{"formula": "(100)-oriented TaGe surface", "sg": "P2₁3, cubic", "xc": "GGA-PBEsol", "specific surface energy [J/m²]": 2.14}
{"formula": "(210)-oriented CaBeO₂ surface", "sg": "P2₁2₁2₁, orthorhombic", "xc": "r2SCAN meta-GGA", "specific surface energy [J/m²]": 0.89}
{"formula": "zinc (Zn)", "sg": "Fm3̄m, cubic", "case": "(211) surface plane", "xc": "r2SCAN meta-GGA", "specific surface energy [J/m²]": 0.66, "experiment": "Zn (phase not stated): mean surface energy 0.83 J/m² (at the melting point)"}
{"formula": "(202̄3)-oriented MgIr₂ surface", "sg": "P6₃/mmc, hexagonal", "xc": "r2SCAN meta-GGA", "specific surface energy [J/m²]": 2.00}
{"formula": "(100)-oriented LiSc₃O₄ surface", "sg": "Pm3̄m, cubic", "xc": "r2SCAN meta-GGA", "specific surface energy [J/m²]": 1.16}
{"formula": "(101̄)-oriented SrCa(O₂)₂ surface", "sg": "C2, monoclinic", "xc": "r2SCAN meta-GGA", "specific surface energy [J/m²]": 0.51}
{"formula": "(001)-oriented BaSrCeZrO₆ surface", "sg": "P1̄, triclinic", "xc": "r2SCAN meta-GGA", "specific surface energy [J/m²]": 0.97}
{"formula": "(111̄)-oriented SrRhCd surface", "sg": "P2₁/c, monoclinic", "xc": "r2SCAN meta-GGA", "specific surface energy [J/m²]": 0.79}